Simulation summary

We ran r2SCAN on tetragonal intermetallic Sc4ZrFe5 (space group P4/mmm, No. 123) (at 6 GPa) (remark: doubtful: the run may have ended in a false, metastable or unconverged electronic or spin state) and found that its volume is 15 Å³ per atom.